We ran LDA+U on Ba2O6SbV (space group Pm) and found that its D(E) averaged from about 0.4 eV below to about 0.4 eV above EF is 0.110 states/eV per atom, its spin polarization near EF is 58.84 % and its max. atomic spin moment ms is 0.766 μ_B.

When a neutral platinum vacancy in half-Heusler PtSbSc (space group F-43m) (24-atom supercell) is calculated with LDA, the calculated largest gap near EF is 0.273 eV and the calculated occupied-unoccupied gap is 0.273 eV.

When HfO12Pb4Sn2Zr (space group Amm2) is calculated with PBEsol, the average distance from Hf to its 6 nearest neighbors is 2.073 Å.

When As3Ga3InSb (010) (space group Cm) (4.2 Å thick film) is calculated with PBEsol, the mean distance to the closest neighbouring atom is 2.459 Å, the vertical distance between the film's topmost and bottommost nuclei is 3.216 Å and the smallest interatomic separation is 2.401 Å.